| crystal | space group | system | functional | result |
|---|---|---|---|---|
| Ir6GeP2 | I4/mmm | - | r²SCAN | magnetic moment per atom 0.00 μB per atom |
| Cs3CuTiS4 | C2 | - | r²SCAN | formation energy per atom -1.41 eV per atom |
| Th3AgAsO5 | P4/nmm | - | HSE | calculated E_gap 0.95 eV |
| Na2PtBr6 | P21/c | - | r2SCAN+rVV10 | calculated E_gap 1.81 eV |
| PdSbTe | P213 | - | r2SCAN, from the optical spectrum | intraband plasma frequency 3.70 eV |
| VCdCs2Br6 | Fm-3m | - | r2SCAN+U+rVV10 | formation energy per atom -1.51 eV per atom |
| In3AsSe2S | R3m | - | r2SCAN+rVV10 | density 5.41 g/cc; energy relative to competing phases 29 meV/atom; atomization energy per atom 3.36 eV per atom |
| Sn3Cu2Mg3 | Imm2 | compare: mixture | RPBE | RPBE equilibrium volume 22.92 Å³/atom; RPBE formation energy -0.090 eV per atom |
| NaAgS | P4/nmm | - | r²SCAN | mean atomic volume 19.7 Å³/atom |
| YbClF | P4/nmm | - | r²SCAN | mean atomic volume 17.2 Å³/atom |
| Cu2SmGe2 | I4/mmm | - | PBEsol, quasi-harmonic to first order | αL (directional mean, 300 K, PBEsol) 13.5 ppm/°C; DFT-PBEsol average linear TEC in the range 300–1000 K 14.1 ppm/°C; thermodynamic Gruneisen parameter γth from PBEsol at T = 300 K 1.90; PBEsol thermal pressure coefficient at 300 K 4.50 MPa/K |
| Li2BC | R-3m | - | r2SCAN+rVV10, from the optical spectrum | intraband plasma frequency 4.61 eV |